Simulation summary

formula  space group  system  theory  remark  surface energy σ [J m-2]
Tl2MgNiAl10F36  P3m1  (01-15) surface  r2SCAN meta-GGA  -  0.83
Ta2WRe  Cmmm  (111) surface  r2SCAN meta-GGA  -  3.42
CsPbF3  Amm2  (211) surface  r²SCAN+rVV10  -  0.26
Al2BiAs  I-42d  (001) facet  r²SCAN+rVV10  -  0.92
NF3 (trifluoramine)  R3c  (02-21) facet  r²SCAN+rVV10  -  0.06
BaZr2Ti4O13  C2/m  (110) facet  r2SCAN meta-GGA  perhaps lowered by a distortion  0.41
B19 MoIr  Pmma  (101) facet  r2SCAN meta-GGA  -  3.22
PbCdTe2  I-42d  (110) facet  r2SCAN meta-GGA  -  0.18
Ti3SnO8  P2/m  (101) surface  r2SCAN meta-GGA  -  0.58
Cs2SeO3 (caesium selenite)  P-3m1  (11-22) facet  r2SCAN meta-GGA  -  0.21
RuP4  P41212  (113) surface  r2SCAN meta-GGA  -  1.31
BaPt5  P6/mmm  (11-20) facet  r2SCAN meta-GGA  -  1.50
Zn7InCrSn3ON11  Pm  (001) facet, NM calculation  r2SCAN meta-GGA  -  0.95
Zn2HfTiN4  Pc  (011) facet  r2SCAN meta-GGA  may be polar  1.82
HgNiMn2O6  Cmcm  (113) surface  r²SCAN+U  -  1.04
CaFeScO4  P21/m  (001) surface  r²SCAN+U  -  1.27
YGaAl  P6_3/mmc  (10-14) facet  DFT (PBEsol)  -  1.24
Li5Cu2Si2  P-3m1  (01-13) surface  r2SCAN meta-GGA  perhaps lowered by a distortion  0.60
Ba2ZnTaO6  Fm-3m  (210) facet  r²SCAN+rVV10  -  1.14
AlGeO2N  Cc  (201) facet  r2SCAN meta-GGA  may be polar  2.01
TbReCo  Imma  (011) facet  r2SCAN meta-GGA  -  2.27
CsAu (caesium auride)  Fm-3m  (311) facet  r²SCAN+rVV10  -  0.28
Pd2Ga2O7  C2/m  (401) facet  r2SCAN meta-GGA  -  0.55
CsTi2SbO6  P-1  (001) surface  r2SCAN meta-GGA  -  0.05
NaSr6Mg23  Fm-3m  (211) facet  r2SCAN meta-GGA  -  0.67
LiScP2S6  P-31c  (0001) facet  r²SCAN+rVV10  -  0.13
Li2MoO4 (lithium orthomolybdate)  Fd-3m  (100) facet  DFT (PBEsol)  -  0.40
Mo2B (dimolybdenum boride)  I4/m  (121) facet  r2SCAN meta-GGA  -  3.29
NbB12  Fm-3m  (110) surface  r2SCAN meta-GGA  -  2.28
IrO2 (iridium(IV) oxide)  P4_2/mnm  (210) facet  r2SCAN meta-GGA  -  2.12
ordered Hf0.5Ti0.5O2  I4_1md  (100) facet  r2SCAN meta-GGA  -  0.78
Sc4Ru5In  R-3m  (01-12) facet  r2SCAN meta-GGA  -  1.78